Calculated properties

[MACE-MPA-0 (machine-learned potential)] Pd5InGe in P4/mmm: polycrystalline shear modulus in the Voigt-Reuss-Hill approximation = 48.54 GPa, Young's modulus (Voigt–Reuss–Hill average) = 130.2 GPa, single-crystal elastic constant C11 = 185.5 GPa, single-crystal elastic constant C12 = 114.1 GPa, single-crystal elastic constant C13 = 112.0 GPa, single-crystal elastic constant C33 = 183.7 GPa
[SevenNet-0 (machine-learned potential)] NbRhPtPd in I-4m2: polycrystalline shear modulus in the Voigt-Reuss-Hill approximation = 48.69 GPa, Young's modulus (Voigt–Reuss–Hill average) = 136.3 GPa, single-crystal elastic constant C11 = 260.1 GPa, single-crystal elastic constant C12 = 222.8 GPa, single-crystal elastic constant C13 = 195.2 GPa, single-crystal elastic constant C33 = 286.4 GPa
[DFT-PBEsol] RbBaF3 in R3c: polycrystalline shear modulus in the Voigt-Reuss-Hill approximation = 11.55 GPa, Young's modulus (Voigt–Reuss–Hill average) = 30.86 GPa, single-crystal elastic constant C11 = 55.10 GPa, single-crystal elastic constant C12 = 31.37 GPa, single-crystal elastic constant C13 = 23.86 GPa
[PET-OMAD-S (machine-learned potential)] RbCsIn2Se4 in P-6m2: polycrystalline shear modulus in the Voigt-Reuss-Hill approximation = 17.59 GPa, Young's modulus (Voigt–Reuss–Hill average) = 45.76 GPa, single-crystal elastic constant C11 = 59.31 GPa, single-crystal elastic constant C12 = 30.76 GPa, single-crystal elastic constant C13 = 23.34 GPa, single-crystal elastic constant C33 = 71.76 GPa
[MACE-MPA-0+D3(BJ) (machine-learned potential)] Mg2Al3GaO8 in Cm: polycrystalline shear modulus in the Voigt-Reuss-Hill approximation = 115.9 GPa, Young's modulus (Voigt–Reuss–Hill average) = 293.5 GPa, highest phonon frequency at q = 0 for the cell used in the calculation = 772.4 cm⁻¹, mixing energy relative to MgAl2O4 and MgGa2O4 in the Cmcm structure = 3.714 meV atom⁻¹, VRH Poisson's ratio = 0.266, longitudinal sound velocity vl (polycrystalline) = 9.093 km s⁻¹
[DFT (r2SCAN)] RuGe in Pm-3m: polycrystalline shear modulus in the Voigt-Reuss-Hill approximation = 76.90 GPa, Young's modulus (Voigt–Reuss–Hill average) = 207.7 GPa, single-crystal elastic constant C11 = 434.1 GPa, single-crystal elastic constant C12 = 129.8 GPa, single-crystal elastic constant C44 = 46.89 GPa, VRH Poisson's ratio = 0.350
[DFT-PBEsol] Ca2TaNO3 in Cmcm: polycrystalline shear modulus in the Voigt-Reuss-Hill approximation = 75.12 GPa, Young's modulus (Voigt–Reuss–Hill average) = 191.8 GPa, VRH Poisson's ratio = 0.277, longitudinal sound velocity vl (polycrystalline) = 6.540 km s⁻¹, polycrystalline transverse sound velocity = 3.634 km s⁻¹
[PET-MAD-S 1.6 (machine-learned potential)] BaSrTe2 in R3m: polycrystalline shear modulus in the Voigt-Reuss-Hill approximation = 17.39 GPa, Young's modulus (Voigt–Reuss–Hill average) = 44.27 GPa, single-crystal elastic constant C11 = 50.19 GPa, single-crystal elastic constant C12 = 21.51 GPa, single-crystal elastic constant C13 = 20.92 GPa, single-crystal elastic constant C33 = 66.84 GPa